Simulation summary

[DFT (PBEsol)] Nb2WMo2 in Fmm2, (010) facet, d_slab = 4.6 Å: density of states within about 0.2 eV of the Fermi energy = 1.117 states/eV per atom
[DFT (PBE)] CaF2 in Fm-3m, S substituting for F, 1 in 16: net spin magnetization integrated over the cell = 1 μ_B, largest atomic spin magnetic moment = 0.820 μ_B
[rev-vdW-DF2] PtZnO2 in P4/nmm, ultrathin sheet, 3-layer slab: mean NN distance = 2.060 Å, thickness excluding van der Waals radii = 16.17 Å, average interlayer distance d = 6.219 Å
[DFT (PBE)] SnSi4Ge5 in Cm, neutral missing Ge atom (site 3 of 5), 30-site supercell, all Δμ = 0 relative to the elemental phases: formation energy = 1.9 eV
[DFT (r2SCAN)] InGa3AlP5 in R3m, (11-20) facet, d_slab = 7.8 Å: specific surface energy = 0.8 J/m2
[PET-MAD-S 1.6 (machine-learned potential)] Ti2HfCN2 in P3m1, W atom occupying a Hf lattice site, 1 out of 4: ΔE_sub = 3.0 eV
[r2SCAN+D3(BJ)] 4H-SnS2 in P63mc, sheet, 1 layer: electron affinity χ = 5.1 eV [experiment: SnS2 (P-3m1): electron affinity = 4.16 eV (single crystal, 300 K, slight surface contamination, possible band bending, XPS and IPES)]
[DFT (PBEsol)] Na8Tl2ClF7Br2 in Pm: average volume per atom = 18 Å^3/atom
[MACE-MPA-0 (machine-learned potential)] Cd2PI in P3m1, neutral missing Cd atom (4-fold site), 36-site supercell, all Δμ = 0 relative to the elemental phases: formation energy = 0.4 eV
[DFT (PBEsol)] InScZnO4 in R3m: bulk elastic modulus = 161 GPa
[DFT (PBEsol)] CoCu in P-6m2, (11-20) surface, 6.1 Å film: density of states within about 0.2 eV of the Fermi energy = 1.136 states/eV per atom, spin polarization near the Fermi level = -72.36 %, largest atomic spin magnetic moment = 1.833 μ_B
[DFT (LDA)] Fe4Co3Pd in Im-3m, neutral missing Co atom, 32-atom supercell (remark: doubtful): density of states within about 0.4 eV of the Fermi energy = 0.961 states/eV per atom, spin polarization near the Fermi level = -65.72 %
[DFT (PBE)] SrCaPbSnO6 in Cm: direction-averaged hole mass m_h (harmonic mean) = 1.837 m_e
[DFT (PBEsol)] Na2Li2TaNb3O12 in R3: average volume per atom = 11 Å^3/atom
[PBE+D3(BJ)] ZrTiTe4 in P2/m, ultrathin sheet, 1-layer (remark: doubtful): density of states within about 0.2 eV of the Fermi energy = 0.338 states/eV per atom
[DFT (LDA)] CoAl, (100) thin film, around 8 Å in thickness, indices relative to the ordered structure's axes, outermost Al exchanged for Ga: net magnetization = 0.3 μ_B/atom